r²SCAN+D3(BJ)-ATM gives the (11-20) surface of K4BeP2 in R-3m (13.8 Å film) an ionization energy of 2.74 eV.
HSE06 hybrid DFT gives PbFCl-type gadolinium oxychloride (100) (9.7 Å thick) an ionization energy of 6.57 eV.
DFT-LDA predicts that tetragonal In2GeTe (110) in I-42d, no. 122 (4.5 Å thick) has an ionization energy of 5.08 eV.
DFT (PBEsol) predicts that trigonal CsFeGaF6 (11-20) in P312, no. 149 (10.8 Å thick) has an ionization energy of 3.95 eV.
HISS gives tetragonal AgZn2GaO4 (100) in I-42m, no. 121 (4.8 Å thick) an ionization energy of 8.03 eV.
DFT-LDA predicts that tetragonal SrGaAlSe4 (100) in P4/nbm, no. 125 (11.5 Å thick) has an ionization energy of 6.19 eV.
HSE06 hybrid DFT predicts that a (010)-cut slab of ordered Mg0.5Cd0.5S (approx. thickness 13 Å, Zn instead of the outermost Mg) has an ionization energy of 5.82 eV.
r²SCAN+D3(BJ) gives a two-dimensional crystal of monoclinic Sb6Se4Te5 in C2/m, no. 12 (2L) an ionization energy of 4.88 eV.
BEEF-vdW predicts that trigonal CaMg5P4 (11-20) in P-3m1, no. 164 (8.4 Å thick) has an ionization energy of 4.66 eV.
HSE06+D3 gives a two-dimensional crystal of trigonal Hf3S5Te in P31m, no. 157 (4L) (remark: doubtful) an ionization energy of 6.28 eV.
DFT (PBEsol) gives rhombohedral KScS2 (11-20) in R-3m, no. 166 (7.6 Å thick) an ionization energy of 4.75 eV.
DFT (PBEsol) predicts that the (110) surface of NaLiZnSe2 in C2/m (11.4 Å film) has an ionization energy of 5.07 eV.
HSE06 hybrid DFT gives orthorhombic LaCuS2 (100) in Pnma, no. 62 (7.2 Å thick) an ionization energy of 5.72 eV.
PBEsol+U predicts that double perovskite Sc2MnNiO6 (010) (10.7 Å thick) (remark: not the ground state) has an ionization energy of 5.96 eV.
r2SCAN meta-GGA predicts that the (11-20) surface of CaSb in R3m (4.8 Å film) has an ionization energy of 3.90 eV.
HSE06@PBE predicts that monoclinic KO3I (010) in P21/m, no. 11 (12.7 Å thick) has an ionization energy of 7.04 eV.